Crystal; Space group; Case; Theory; Remark; Result
PtPd2Au; C2/m; (11-20)-oriented surface, 4.2 Å thick film; HSE; -; density of electronic states g(E) within roughly 0.2 eV on either side of the Fermi level 0.862 states/eV per atom
V4ZnC2S; P-6m2; (11-20)-oriented surface, 6.0 Å thick film; HSE; -; density of electronic states g(E) within roughly 0.2 eV on either side of the Fermi level 0.480 states/eV per atom
TlCuF3; I4/mcm; (100)-oriented surface, 5.9 Å thick film; GGA-PBEsol; doubtful; density of electronic states g(E) within roughly 0.2 eV on either side of the Fermi level 0.236 states/eV per atom
Ti2NbVO8; Imm2; (010)-oriented surface, 9.8 Å thick film; GGA-PBEsol; -; "density of electronic states g(E) within roughly 0.2 eV on either side of the Fermi level 0.386 states/eV per atom; spin polarisation near the Fermi level 91.66 %; largest local magnetic moment (spin contribution) 1.188 μB"
Cr4Ru; I4/m; (100)-oriented surface, 6.4 Å thick film; GGA-PBEsol; -; density of electronic states g(E) within roughly 0.2 eV on either side of the Fermi level 1.130 states/eV per atom
V4WIr5; P4/mmm; -; GGA-PBEsol; -; "density of electronic states g(E) within roughly 0.2 eV on either side of the Fermi level 0.959 states/eV per atom; polycrystalline shear modulus in the Voigt-Reuss-Hill approximation 144.6 GPa; modulus of elasticity (Hill average) 375.8 GPa; C11 579.9 GPa; C12 116.1 GPa; C13 241.3 GPa"
WSi2C3; Imm2; (010)-oriented surface, 14.3 Å thick film; HISS; -; density of electronic states g(E) within roughly 0.2 eV on either side of the Fermi level 0.178 states/eV per atom
MoIr2; Cmcm; -; r²SCAN; -; density of electronic states g(E) within roughly 0.2 eV on either side of the Fermi level 0.626 states/eV per atom
PrPd2Si2; I4/mmm; -; GGA-PBEsol; not the ground state; "density of electronic states g(E) within roughly 0.2 eV on either side of the Fermi level 3.003 states/eV per atom; spin polarisation near the Fermi level 79.60 %; largest local magnetic moment (spin contribution) 1.844 μB"
Lu2SnCl2; P-3m1; sheet, 2 layers; DFT-LDA; -; density of electronic states g(E) within roughly 0.2 eV on either side of the Fermi level 0.294 states/eV per atom
YbPb3; -; (111) film, about 8 Å thick, with Sn for the outermost Pb; HSE; -; density of electronic states g(E) within roughly 0.2 eV on either side of the Fermi level 0.488 states/eV per atom
Mg2TaPt3; P4/mmm; -; DFT-LDA; -; density of electronic states g(E) within roughly 0.2 eV on either side of the Fermi level 0.421 states/eV per atom
Ta3MoAs3P; Cm; (010)-oriented surface, 8.4 Å thick film; mBEEF; -; density of electronic states g(E) within roughly 0.2 eV on either side of the Fermi level 0.508 states/eV per atom
AgZnGaSe3; Cm; -; optB86b-vdW; -; density of electronic states g(E) within roughly 0.2 eV on either side of the Fermi level 0.030 states/eV per atom
NiGe4; P4/nbm; (101)-oriented surface, 5.7 Å thick film; r²SCAN; -; density of electronic states g(E) within roughly 0.2 eV on either side of the Fermi level 0.409 states/eV per atom
Sc5CoAg4; P4/mmm; (110)-oriented surface, 9.2 Å thick film; BEEF-vdW; -; "density of electronic states g(E) within roughly 0.2 eV on either side of the Fermi level 1.017 states/eV per atom; spin polarisation near the Fermi level 0.09 %; largest local magnetic moment (spin contribution) 0.552 μB"
TaNb4Ru5; P4/m; (101)-oriented surface, 11.2 Å thick film; HSE; -; density of electronic states g(E) within roughly 0.2 eV on either side of the Fermi level 0.479 states/eV per atom
W2CoNi; C2/m; (010)-oriented surface, 8.3 Å thick film; HSE; -; density of electronic states g(E) within roughly 0.2 eV on either side of the Fermi level 0.640 states/eV per atom
niobium ditelluride; P-6m2; 2D sheet, 3-layer-thick film; rVV10; -; density of electronic states g(E) within roughly 0.2 eV on either side of the Fermi level 1.045 states/eV per atom
PtZn3; -; thin film exposing the (100) face, t ≈ 8 Å, outermost Pt atoms replaced with Co; r²SCAN; doubtful; "density of electronic states g(E) within roughly 0.2 eV on either side of the Fermi level 0.297 states/eV per atom; spin polarisation near the Fermi level -3.84 %; largest local magnetic moment (spin contribution) 1.629 μB"
HfPt2; I4/mmm; (001)-oriented surface, 13.0 Å thick film; r²SCAN; -; density of electronic states g(E) within roughly 0.2 eV on either side of the Fermi level 0.517 states/eV per atom
CaYAgAl; F-43m; (110)-oriented surface, 12.8 Å thick film; EV93; -; density of electronic states g(E) within roughly 0.2 eV on either side of the Fermi level 0.717 states/eV per atom
Ti5WRu6; Immm; (001)-oriented surface, 12.9 Å thick film; r²SCAN; -; density of electronic states g(E) within roughly 0.2 eV on either side of the Fermi level 0.588 states/eV per atom
CoNi2; Immm; -; GGA-PBEsol; -; "density of electronic states g(E) within roughly 0.2 eV on either side of the Fermi level 0.909 states/eV per atom; mean Fermi speed 3.204 10⁵ m/s; spin polarisation near the Fermi level -65.71 %; polycrystalline shear modulus in the Voigt-Reuss-Hill approximation 122.1 GPa; modulus of elasticity (Hill average) 312.5 GPa; largest local magnetic moment (spin contribution) 1.754 μB"
Ti5Si; Cmmm; -; r²SCAN; -; density of electronic states g(E) within roughly 0.2 eV on either side of the Fermi level 0.985 states/eV per atom
VIr2Al8; Immm; (001)-oriented surface, 11.1 Å thick film; r2SCAN+SOC; -; density of electronic states g(E) within roughly 0.2 eV on either side of the Fermi level 0.403 states/eV per atom
Ti4CoGe3; I4/mcm; (101)-oriented surface, 6.6 Å thick film; GGA-PBEsol; -; density of electronic states g(E) within roughly 0.2 eV on either side of the Fermi level 1.120 states/eV per atom
Cu4Al; -; (110) film, about 12 Å thick ({210} on the underlying cubic axes); r²SCAN; -; density of electronic states g(E) within roughly 0.2 eV on either side of the Fermi level 0.305 states/eV per atom
ScPdIn2; C2/m; (110)-oriented surface, 11.2 Å thick film; HSE12; -; density of electronic states g(E) within roughly 0.2 eV on either side of the Fermi level 0.505 states/eV per atom
Hf3NbC2Si2; P3m1; -; optB88-vdW; -; density of electronic states g(E) within roughly 0.2 eV on either side of the Fermi level 0.465 states/eV per atom
LaTaSi3; P63/mmc; (11-20)-oriented surface, 12.4 Å thick film; r²SCAN; -; density of electronic states g(E) within roughly 0.2 eV on either side of the Fermi level 0.578 states/eV per atom
AgCuAl4; P3m1; -; r2SCAN+rVV10; doubtful; density of electronic states g(E) within roughly 0.2 eV on either side of the Fermi level 0.330 states/eV per atom